Calculated properties

Q: What does PET-OMat-S (machine-learned potential) give for trigonal C1 N6 Nb1 W6 (P3m1)?
A: The K0 is 355 GPa.

Task: estimate the EAM (force field) result for Cu2Ni4Pd (Cm).
Answer: K0 143 GPa

Task: estimate the SevenNet-l3i5 (machine-learned potential) result for monoclinic B4 Co1 Ni3 (Cm).
Answer: K0 287 GPa

Q: What does EAM (force field) give for tetragonal Cu2 Fe1 Pt1 (P4mm)?
A: The K0 is 131 GPa.

Q: What does HSE06 give for tetragonal Br2 Cl4 Rb2 Ti1 (I4/mmm)?
A: The K0 is 11 GPa.

Task: estimate the HSE06 result for rhombohedral germanium (R-3m) (remark: doubtful).
Answer: K0 82 GPa
Measurements on Ge (phase not stated) find a bulk modulus of 77 GPa (powder, from equation-of-state fit, energy-dispersive X-ray diffraction).

Task: estimate the HSE06 result for CaMgC3 (Pmn21).
Answer: K0 75 GPa

Q: What does r2SCAN give for CsK2I2Br (Cmmm)?
A: The K0 is 11 GPa.

Task: estimate the PBEsol result for monoclinic Al4 Ni1 Sc1 (P2_1/m) (remark: doubtful: it relaxed to a cell whose proportions differ from the given one's by over 8%).
Answer: K0 104 GPa

Task: estimate the MACE-MPA-0 (machine-learned potential) result for Ti8Pb3SiN4 (R-3m).
Answer: K0 137 GPa

Task: estimate the PBEsol result for Ca6SeTe4S (C2/m).
Answer: K0 45 GPa

Q: What does PBEsol give for tetragonal Cd1 Li2 Se4 Si1 (I-42m)?
A: The K0 is 38 GPa.

Q: What does PET-OMat-S (machine-learned potential) give for monoclinic Fe1 Ir1 Ta2 V4 (Pm)?
A: The K0 is 221 GPa.

Task: estimate the r2SCAN result for triclinic Ga2 Hg1 Se2 Te2 (P1).
Answer: K0 34 GPa

Task: estimate the SevenNet-0 (machine-learned potential) result for monoclinic Ca6 F1 O5 (C2/m).
Answer: K0 76 GPa

Task: estimate the PET-OMAD-S (machine-learned potential) result for TaAsTe (Immm).
Answer: K0 99 GPa

Task: estimate the MACE-MPA-0 (machine-learned potential) result for tetragonal Cd1 Sn3 Te4 (P4/mmm).
Answer: K0 38 GPa

Q: What does optPBE-vdW give for trigonal S1 Se7 Sn2 Zr2 (P3m1)?
A: The K0 is 28 GPa.

Q: What does PBEsol give for tetragonal P1 S2 Sc4 Si1 (I-4m2)?
A: The K0 is 100 GPa.

Q: What does EAM (force field) give for cubic Fe4 Pd1 Pt1 (F-43m)?
A: The K0 is 216 GPa.

Q: What does MACE-MPA-0 (machine-learned potential) give for Hf6MoAl (I4/mmm)?
A: The K0 is 126 GPa.

Task: estimate the SevenNet-l3i5+D3(BJ) (machine-learned potential) result for rhombohedral Ag1 Hg3 O6 Sb1 (R-3c).
Answer: K0 54 GPa

Q: What does SevenNet-l3i5 (machine-learned potential) give for tetragonal Co1 Mn1 Zn2 (I4/mmm) (remark: doubtful: it relaxed to a cell whose proportions differ from the given one's by over 8%)?
A: The K0 is 149 GPa.

Q: What does PBEsol give for Hf6CoZn2 (P-62m)?
A: The K0 is 122 GPa.

Task: estimate the PET-OMAD-S (machine-learned potential) result for tetragonal Ga2 Se1 Si1 (I-42d).
Answer: K0 59 GPa

Q: What does PET-OMAD-S (machine-learned potential) give for tetragonal B1 Ba1 P1 Ru2 (I4mm)?
A: The K0 is 89 GPa.

Task: estimate the PET-OMat-S (machine-learned potential) result for orthorhombic Co6 Cu1 Ni3 Ru6 (Fmm2).
Answer: K0 193 GPa

Q: What does PET-OMat-S (machine-learned potential) give for orthorhombic Cu1 Fe2 Pd6 (Fmmm)?
A: The K0 is 148 GPa.

Q: What does r2SCAN give for CaAgO2 (C2/m)?
A: The K0 is 107 GPa.

Q: What does SevenNet-l3i5 (machine-learned potential) give for NbAu (Cmme) (remark: doubtful: it relaxed to a cell whose proportions differ from the given one's by over 8%)?
A: The K0 is 174 GPa.

Q: What does EAM (force field) give for monoclinic Pd1 Pt1 Ti2 (C2/m)?
A: The K0 is 152 GPa.

Q: What does MACE-MPA-0+D3(BJ) (machine-learned potential) give for Y2STeSe (Cm)?
A: The K0 is 28 GPa.